DFT results

Within PBEsol on HSE06 geometries, the C–C complex (CO–CO) in ferroelectric orthorhombic hafnium oxide (charge -1, spin 1/2, on the O site with 4 Hf at a mean 2.18 Å and the O site with 4 Hf at a mean 2.18 Å, about C1 symmetry, nucleus: Hf with 5 O at 2.07 to 2.22 Å and 2 C at 2.14 to 2.18 Å, 2.18 Å from the atom with the most spin) (remark: hardly checked against measurements for such a metal; the electron may be partly the host's own; the orbital term is left out, and may be large; the isotropic part lacks core polarization) is found to have an isotropic ¹⁷⁷Hf hyperfine coupling a of -9.55 MHz and an axial ¹⁷⁷Hf hyperfine coupling b (A∥ = a + 2b) of 0.39 MHz.